DFT results

We ran DFT (PBEsol) on CdSiAsN (I212121) (remark: doubtful: the cell and its end members may not have kept one structure) and found that its CdSiAs2–CdSiN2 mixing energy (I-42d endmembers as reference) is 180.8 meV/atom.
When monoclinic Cd2Si2As3N (C2) is calculated with MS-B86bl (remark: doubtful: it includes the strain energy of another functional's geometry), the CdSiAs2–CdSiN2 mixing energy (I-42d endmembers as reference) is 96.81 meV/atom.